Computed values

When AgLaNaSi3 (Fmmm) is calculated with r2SCAN, the formation energy is -0.41 eV per atom.
We ran r2SCAN on the (20-21) facet of Fe3GaGe2 (P6/mmm) and found that its surface energy is 1.58 J/m².
When the (10-12) facet of Ge2Te3 (P-31m) is calculated with r2SCAN+D4, the surface energy is 0.24 J/m².
We ran r2SCAN on orthorhombic MgGeN2 (Pna21) and found that its density is 4.42 g/cm³, its energy above competing phases is -255 meV/atom and its cohesive energy is 4.53 eV/atom. Experimentally, it has a density of 4.41 g/cm³ (X-ray density, X-ray powder diffraction).
When GaNZr3 (Cmcm) is calculated with r2SCAN, the elongation of the equilibrium shape is 1.05, the flatness of the equilibrium shape is 1.02, the share of the equilibrium shape on its main form of face is 35 %, the mean surface energy of the equilibrium shape is 1.962 J/m², the formation energy of a 5 nm particle is -0.920 eV per atom and the sphericity of the equilibrium shape is 0.94.
When interstitial Al in Ca2GdO3 (P-3m1) is calculated with r2SCAN (remark: for that concentration alone, with the framework broken), the binding energy of one added Al atom is -4.01 eV.
We ran r2SCAN on a neutral N vacancy in N2NbSc (P63/mmc) (N-rich) and found that its formation energy is 4.48 eV.
When Ag24F8S7Te (R3) is calculated with r2SCAN, the volume is 18.1 Å³ per atom.
When Ba2O18Ta4Ti3 (P21/c) is calculated with HSE06, the calculated least direct gap is 4.63 eV.
When GaMg2Pt2 (Immm) is calculated with r2SCAN, the volume is 17.3 Å³ per atom.
We ran r2SCAN on CrGaSe3 (Pnma) and found that its shear modulus is 21 GPa and its Young's modulus is 53 GPa.
When Bi2Se4Sr (R-3m) is calculated with HSE06+D3, the calculated band gap is 1.07 eV.
We ran r2SCAN on the (11-21) facet of CaCu5-type lanthanum pentanickel and found that its surface energy is 1.81 J/m².
When Al2Mg2Se5 (P-3m1) is calculated with HSE06, the calculated band gap is 2.14 eV.
When RuAl4 (P-421c) is calculated with r2SCAN, the density is 4.42 g/cm³, the energy above competing phases is 116 meV/atom, the cohesive energy is 4.51 eV/atom and the states at Fermi level is 0.15 per eV per atom.
We ran r2SCAN on Hf4Mn2In5 (Pbam) (elements: metals) and found that its energy of the cheapest swap of two unlike atoms is 0.53 eV.